| Crystal | Symmetry | System | Functional | Remark | Result |
|---|---|---|---|---|---|
| Pt3SSe5 | P3m1, no. 156 | - | PBE+D3(BJ) | - | mean density of states in a window of roughly ±0.4 eV centred on EF 0.243 states/eV per atom |
| SnPtS2Se2 | Pm | P substituting for Se (next to 2 Pt and 1 Sn), 1 in 8 | PBE | doubtful: it includes the strain energy of another functional's geometry | ΔE_sub 0.97 eV |